Compound & Symmetry & System & Theory & δ(Ir) relative to metallic Ir [mm/s] \\
\hline
LaRhIr2Ga4 & R-3m & 193Ir Mössbauer spectrum & r²SCAN & -0.29 \\
La$_{2}$Ir$_{2}$Si$_{2}$B & C2/m, monoclinic & 193Ir Mössbauer spectrum & r²SCAN & 0.81 \\
Ni$_{2}$IrZn & Pmm2, orthorhombic & 193Ir Mössbauer spectrum & r²SCAN & 0.78 \\
IrPd$_{2}$Bi$_{4}$ & C2/m, monoclinic & 193Ir Mössbauer spectrum & r²SCAN & -0.65 \\
IrAl$_{3}$ & P4$_{2}$/mnm, tetragonal & 193Ir Mössbauer spectrum & r²SCAN & 0.28 \\
W$_{2}$Ru$_{5}$Ir & Amm2, orthorhombic & 193Ir Mössbauer spectrum & r²SCAN & 1.18 \\
LaIrAuGa$_{2}$ & P4/nmm, tetragonal & 193Ir Mössbauer spectrum & r²SCAN & 0.92 \\
Ag$_{2}$IrF$_{8}$ & C2/m, monoclinic & 193Ir Mössbauer spectrum & r²SCAN+rVV10 & -0.74 \\
CoPdIrO$_{6}$ & P-31c, trigonal & 193Ir Mössbauer spectrum & r²SCAN & 0.64 \\
Ba12IrPd6 & R-3 & 193Ir Mössbauer spectrum & r²SCAN & 3.25 \\
NbMnCoIr & Pmmm, orthorhombic & 193Ir Mössbauer spectrum & r²SCAN & 1.46 \\
BaIrAgIn2 & P4/mmm & 193Ir Mössbauer spectrum & r²SCAN & -0.19 \\